Computed values

Compound; Symmetry; System; Functional; Remark; Result
alpha-BiAsO₄; -; holes; HSE06 + spin-orbit coupling; -; "thermoelectric power at 600 K and a carrier density of 1e+18 cm⁻³ 780 μV K⁻¹; thermoelectric power at 600 K and a carrier density of 1e+19 cm⁻³ 582 μV K⁻¹; thermoelectric power at 600 K and a carrier density of 1e+20 cm⁻³ 383 μV K⁻¹; thermoelectric power at 600 K and a carrier density of 1e+21 cm⁻³ 185 μV K⁻¹"
MnGaAlSe4; I-4; -; r2SCAN+rVV10; -; "percent a-axis strain at 1% volumetric strain 0.37; percentage change in lattice constant c for a volume change of 1% 0.25"
NiPtGeO₆; P3̄1c; T/K = 300; r2SCAN+U; -; "median free path ℓ of the phonons that carry heat 60 nm; v_median of heat-carrying phonons 3.0 km/s; median τ of heat-carrying phonons 19 ps"
BaSrTeSe; R3m; -; r2SCAN+rVV10 and r2SCAN; -; averaged LO-phonon energy E_LO 21 meV
ZnP₄; P4₁2₁2; -; r2SCAN meta-GGA; -; "cohesive energy 3.15 eV per atom; D_calc 3.43 g/cm^3"
Ag₂ZnSiS₄; Pmn2₁; -; r2SCAN meta-GGA; -; "first-neighbor distance r(Si–S) 2.12 Å; first-neighbor distance r(Zn–S) 2.31 Å; first-neighbor distance r(Ag–S) 2.52 Å"
dehydroxylated pyrophyllite (Al₂Si₄O₁₁); P1̄; holes; r2SCAN + spin-orbit coupling; The holes are so heavy that they may hop rather than move in bands, which the calculation assumes; "thermoelectric power at 900 K and a carrier density of 1e+18 cm⁻³ 760 μV K⁻¹; thermoelectric power at 900 K and a carrier density of 1e+19 cm⁻³ 562 μV K⁻¹; thermoelectric power at 900 K and a carrier density of 1e+20 cm⁻³ 362 μV K⁻¹; thermoelectric power at 900 K and a carrier density of 1e+21 cm⁻³ 157 μV K⁻¹"
CrTiSbO₆; P4₂nm; -; r2SCAN+U and HSE06; -; "C11 286 GPa; C12 191 GPa; C13 155 GPa; C33 467 GPa; C44 120 GPa; C66 228 GPa"